Computed values

compound, symmetry, theory, result
orthorhombic Tl₅SbS₄Cl₂, "Amm2, No. 38", r²SCAN+rVV10 shifted to the HSE06 gap, static index of refraction (electronic only) 2.52; optical permittivity ε_opt 6.37; refractive index n (λ = 589 nm) 2.92; optical birefringence (λ → ∞) 0.281; optical birefringence at 589 nm 0.762; direct absorption onset at α = 1 μm⁻¹ 2.26 eV
triclinic C₁₁H₁₁CuN₃O₈, "P1̄, No. 2", r²SCAN+rVV10 shifted to the HSE06 gap, static index of refraction (electronic only) 1.76; optical permittivity ε_opt 3.08; refractive index n (λ = 589 nm) 1.81; optical birefringence (λ → ∞) 0.378; optical birefringence at 589 nm 0.443; Abbe number (ν_d) 17
monoclinic SnBa₂P₂, "P2₁/c, No. 14", r²SCAN+rVV10 shifted to the HSE06 gap, static index of refraction (electronic only) 3.36; optical permittivity ε_opt 11.3; refractive index n (λ = 589 nm) 3.79; optical birefringence (λ → ∞) 0.208; optical birefringence at 589 nm 1.024; direct absorption onset at α = 1 μm⁻¹ 0.89 eV
trigonal RhKTeO₆, "P312, No. 149", r²SCAN shifted to the HSE06 gap, static index of refraction (electronic only) 2.21; optical permittivity ε_opt 4.86; refractive index n (λ = 589 nm) 2.13; optical birefringence (λ → ∞) 0.364; optical birefringence at 589 nm 0.911; direct absorption onset at α = 1 μm⁻¹ 1.76 eV